First-principles data

HSE gives MnPb4S2Te3 in I4mm a largest spin moment on one atom of 4.532 μB.
HSE gives CaLaIrZn in Amm2 a bulk modulus of 58 GPa.
GGA-PBEsol predicts that Zr2Co2Cu in C2/c has a density of states within about 0.2 eV of the Fermi level of 1.006 states/eV per atom.
SevenNet-l3i5 (machine-learned potential) predicts that Rh3Pt2Ni in P3m1 (remark: not the ground state) has an elastic constant C44 of 55.25 GPa, a Poisson's ratio (Hill average) of 0.377, a longitudinal speed of sound in a polycrystal of 4.721 km/s, a transverse speed of sound in a polycrystal of 2.097 km/s and an elastic Debye temperature of 290.7 K.
r²SCAN predicts that AlB3N3P in Amm2 has a lattice constant a of 2.568 Å, a lattice constant b of 6.930 Å, a lattice constant c of 7.743 Å, a density of 3.191 g/cm³ and a mean distance to the nearest neighbour of 1.608 Å.
OFR2 predicts that MnAu9Cu2 in P4/mmm has a density of states within about 0.4 eV of the Fermi level of 0.349 states/eV per atom, a spin polarisation near the Fermi level of -21.02 % and a largest spin moment on one atom of 4.196 μB.
r²SCAN predicts that PtCu5 in Cmmm (at 5 GPa) has a bulk modulus of 206 GPa.
r²SCAN predicts that LuVO3 in Pnma (at 5 GPa) has a volume of 10.7 Å³/atom.
r²SCAN predicts that KCd2Hg2Sb3 in R-3m (keeping the KCd2Hg2As3 lattice) has a density of states within about 0.2 eV of the Fermi level of 0.125 states/eV per atom.
vdW-DF3-opt2 predicts that Ga2In2P3As in I-4m2 (remark: doubtful: it includes the strain energy of another functional's geometry) has an energy relative to the Cmm2 order of 12.52 meV/atom.
HSE gives NaLi2IrH6 in P-3m1 a formation energy of -0.50 eV/atom.
HSE predicts that Ga2AlB2As5 in R3m (R3m configuration, 20% heteroatomic pairs) has a volume of 19.0 Å³/atom.
r²SCAN gives PbHg2SeTe2 in P3m1 (remark: doubtful: the gap is so narrow that the bands may be inverted) an electron effective mass of 0.18 m_e.
HSE06+D3 gives Ge2H6O2Te in Cmcm (remark: doubtful) a hole mass (harmonic mean over directions) of 2.635 m_e.
optB86b-vdW predicts that Cr2Au5Si in Pbam (remark: not the ground state) has a density of states within about 0.4 eV of the Fermi level of 0.470 states/eV per atom, a spin polarisation near the Fermi level of 1.42 % and a largest spin moment on one atom of 3.452 μB.
rev-vdW-DF2 gives PtV2Se6 in C2/m (spins alternating (010) planes) a calculated band gap of 0.00 eV.
HSE predicts that ZnInAsSe in R3m has an onset of strong absorption (10 per μm) of 2.723 eV, a reflectance at 589 nm of 25.08 %, a refractive index at 589 nm of 2.990, an extinction coefficient at 589 nm of 0.207, a refractive index at 193 nm of 1.894 and an extinction coefficient at 193 nm of 2.280.
GGA-PBEsol gives PtCuAl in Imma a density of 11.94 g/cm³, a mean distance to the nearest neighbour of 2.478 Å, a lattice constant a of 4.695 Å, a lattice constant b of 5.199 Å, a lattice constant c of 6.509 Å and a mean distance from the Pt site to its 16 nearest neighbours of 2.867 Å.
GGA-PBEsol gives HfTi2Pt4Sb4 in Ama2 an electron effective mass of 0.58 m_e.
r²SCAN predicts that a free-standing 2D crystal of SnMoS4 (biaxially strained in plane by +1.6%) has an energy relative to the unstrained cell of 4.366 meV/atom and a mean in-plane stress, positive in tension of 1.300 N/m.
r2SCAN+D3(BJ) predicts that C4H10N4Se2 in P2_1/c has an electron effective mass of 1.13 m_e.
r2SCAN+rVV10 gives C4H4AlI3N2 in P-1 (on the lattice of C4H4GaI3N2) a calculated band gap of 2.36 eV.
GGA-PBEsol predicts that LaLuO3 (lanthanum lutetium oxide) in P3m1 (uniaxially strained by +0.75% along [11-20]) has a lowest optical phonon at the zone centre (negative if imaginary) of 98.91 cm⁻¹, a mean electronic relative permittivity of 4.778 and a long-wavelength refractive index (mean over directions) of 2.186.
TM gives Ru2CuNiAl4 in P4mm a density of states within about 0.2 eV of the Fermi level of 0.541 states/eV per atom.